First-principles data

According to r2SCAN meta-GGA, Cs4NaPbNS3 in P1, no. 1 has a magnetic moment of 0.00 μB/atom.